Computed values

At the SevenNet-0 (machine-learned potential) level, the Br$_{\mathrm{Se}}$ defect in Ag$_{2}$Ba$_{2}$SeTeF$_{2}$ in P4mm, No. 99 (1 in 4) shows a substitutional energy of -0.79 eV.
At the rev-vdW-DF2 level, ordered Al$_{3}$Te$_{3.5}$Se$_{0.5}$ in Pm, No. 6 shows an average DOS within approximately ±0.4 eV of the Fermi level of 0.210 states/eV per atom and a mixing energy relative to Al$_{3}$Se$_{4}$ and Al$_{3}$Te$_{4}$ in the R$\bar{3}$m structure of 14.74 meV per atom.
At the PET-OMAD-S (machine-learned potential) level, Cu$_{2}$SiSSe$_{2}$ in Cmc2$_{1}$, No. 36 shows an arithmetic mean of the Voigt and Reuss shear moduli of 31.17 GPa, a Young's modulus (Voigt–Reuss–Hill average) of 82.41 GPa, a Voigt-Reuss-Hill Poisson ratio ν$_{VRH}$ of 0.322, a longitudinal sound speed in the polycrystalline material of 4.864 km/s, a v$_{t}$ (polycrystal) of 2.493 km/s and a θ$_{D}$^el of 311.3 K.
According to SCAN+rVV10, the neutral Va$_{\mathrm{La}}$ defect in Al$_{3}$ZnPd$_{4}$La$_{2}$ in C222, No. 21 (30-atom cell) has an average DOS within approximately ±0.4 eV of the Fermi level of 0.603 states/eV per atom.